First-principles data

tetragonal Al8LuMn4 (space group I4/mmm), +2.4% shear, axes [110] and [001] / WC / density of electronic states g(E) within roughly 0.4 eV on either side of the Fermi level: 0.659 states/eV per atom